Simulation summary

| Crystal | Space group | Method | Volume [Å³/atom] |
|---|---|---|---|
| MoCoSi2 | #123 | MACE-MPA-0 (machine-learned potential) | 12.2 |